Computed values

IrRu5V2 (Amm2) | GGA-PBEsol | E_form: -0.19 eV per atom
Ag2Ga2S3Te (C2) | revPBE0 | cell volume per atom: 24.3 A^3/atom